DFT results

OH/H-terminated Si(100)-(2×1) (one of each per dimer, all OH on the same side of the dimer row), surface Si atom (bonded to H and 2 Si, and to Mo of the adsorbate; 1.5 Å below the adsorbate-free surface's top heavy atom) beside reacted MoO2Cl2 (inserted into a surface Si-Si bond), surface coverage 0.85 nm⁻² by r²SCAN+rVV10 (remark: other products may be lower) => Si-H bond distance 1.49 Å, shortest Si-Si bond distance 2.35 Å, upper end of the Si–Si bond-length range 2.36 Å, length of the Si-Mo bond to the adsorbed species 2.59 Å